Computed values

At the r2SCAN on HSE06 geometries level, In on Si's site next to Se on Si's site in diamond cubic Si (Fd-3m) (charge 0, spin 1/2, about C3v symmetry, nucleus: Se with 3 Si at 2.48 Å and 1 In at 2.74 Å, part of the defect, 2.48 Å from the atom with the most spin) (remark: probably depends on the cell's size; the isotropic part lacks core polarization; in a test radical the isotropic part was over 25% off the all-electron value) shows an isotropic part of the ⁷⁷Se hyperfine interaction of 1249 MHz and an axial part b of the ⁷⁷Se hyperfine interaction (A∥ = a_iso + 2b) of 16.8 MHz.